Q: What does DD-RSH-CAM give for TlK2RbBr4 (P2/m)?
A: The calculated Eg (direct) is 6.247 eV.